When substitutional Sb at a site 3.7 Å below the Rh(100) surface is calculated with rev-vdW-DF2, the height h of Sb above the top atoms of the bare surface is -3.71 Å, the Sb offset from the lattice site is 0.02 Å, the shortest Sb–Rh distance is 2.74 Å, the Bader effective charge of Sb is 0.70 e and the maximum host-atom displacement is 0.09 Å. We ran rev-vdW-DF2 on Sb-doped stepped Ir(211) (one substitutional dopant in the top plane) and found that its height h of Sb above the top atoms of the bare surface is 0.34 Å, its Sb offset from the lattice site is 0.38 Å, its shortest Sb–Ir distance is 2.79 Å, its Bader effective charge of Sb is 0.55 e and its maximum host-atom displacement is 0.09 Å. When Sb_Si in MoSi₂(112) (tetragonal phase, Si termination, depth 4.4 Å) is calculated with rev-vdW-DF2, the height h of Sb above the top atoms of the bare surface is -4.27 Å, the Sb offset from the lattice site is 0.09 Å, the shortest Sb–Mo distance is 2.66 Å, the shortest Sb–Si distance is 2.72 Å, the Bader effective charge of Sb is 0.03 e and the maximum host-atom displacement is 0.26 Å. We ran rev-vdW-DF2 on one Sb-for-Si substitution 5.1 Å deep in PtSi(011) with Si termination (indexed with b < a < c) and found that its height h of Sb above the top atoms of the bare surface is -5.05 Å, its Sb offset from the lattice site is 0.07 Å, its shortest Sb–Pt distance is 2.62 Å, its shortest Sb–Si distance is 3.04 Å, its Bader effective charge of Sb is 0.75 e and its maximum host-atom displacement is 0.27 Å.